First-principles data

formula; space group; theory; bulk modulus [GPa]
Al2Sc3YN6; Cm; GGA-PBEsol; 207
MgHgS2; Cm; PET-OMAD-S (machine-learned potential); 53
PbCd2Sn2SeTe4; Cmmm; PET-OMAD-S (machine-learned potential); 45
ordered MgSe0.125Te0.875; Pmm2; B3LYP; 36
Sr4PSbICl; P2/m; GGA-PBEsol; 28
Al2BP2As; I-4m2; PET-MAD-S 1.6+D3(BJ) (machine-learned potential); 97
InNi3Ag; C2/m; SevenNet-0 (machine-learned potential); 122
Sr3Cu2Ga7; C2/m; GGA-PBEsol; 61